DFT results

Calculations on Y on the Ga site in GaAs (charge 0, atom: As with 3 Ga at 2.43 Å and 1 Y at 2.72 Å, 2.7 Å from the defect) with r2SCAN ΔSCF (remark: such values missed their lab check; one k-point can split like atoms by about 0.3 eV) yield an As 3d core-level shift relative to the perfect crystal of -0.41 eV, an As 3d initial-state CLS vs. defect-free bulk of -0.51 eV and a ΔEB(As 3d) due to final-state effects (vs. the pristine host) of 0.10 eV.
With r2SCAN ΔSCF, we obtain for a defect pair of As on the Si site and an O self-interstitial in α-quartz SiO2 (charge -1, atom: As with 5 O at 1.73 to 1.80 Å, part of the defect) (remark: such values missed their lab check) an As 3d XPS chemical shift vs. As on the Si site (q = +1) of -3.50 eV, an initial-state As 3d binding-energy shift with respect to the As_Si defect with charge +1 of -3.37 eV and a final-state relaxation contribution to the As 3d BE shift (reference: As on the Si sublattice at charge +1) of -0.13 eV.